PBEsol on HSE06 geometries predicts that the (Se_As + N_As) complex in zinc-blende gallium(III) arsenide (charge 0, spin 1/2, about Cs symmetry, nucleus: Se with 4 Ga at 2.53 to 2.70 Å, part of the defect, 2.7 Å from the atom with the most spin) (remark: this charge is never the stable one; the cell is far too small for this state; rough, as it's sensitive to the k-mesh; the isotropic part lacks core polarization; in a test radical the isotropic part was over 25% off the all-electron value) has an isotropic ⁷⁷Se hyperfine coupling a of 16.1 MHz and an axial ⁷⁷Se hyperfine coupling b (A∥ = a + 2b) of 5.22 MHz.